Computed values

Ga$_{3}$Cu$_{2}$Sc in Immm by r²SCAN -> formation energy from the elements -0.3 eV atom⁻¹
CuNiLa in Pmma by r²SCAN -> small-sphere absorption in water over the 400–700 nm range 16 μm²/μm³, small-sphere absorption in water over the 700–1350 nm range 5.1 μm²/μm³